[HSE06 on r2SCAN geometries] underdense amorphous InGaZnO4 of density 5.53 g/cm³, O atom (bonded to 2 In and 1 Zn; 2.62 Å from the defect) at an O vacancy (charge +2; the missing O was bonded to 1 In and 2 Ga; nearest metals In at 2.1 Å, Ga at 2.6 Å, Ga at 2.6 Å, In at 3.3 Å and Zn at 3.4 Å) (remark: such values missed their lab check; a learned potential made the glass; the sign means little, as η is near 1): quadrupole coupling C_Q of ¹⁷O = -4.63 MHz